DFT results

With HSE06, we obtain for C15 Co$_2$Nb [Fd$\bar{3}$m, #227] a D(E) averaged from about 0.4 eV below to about 0.4 eV above E$_F$ of 0.841 states/eV per atom.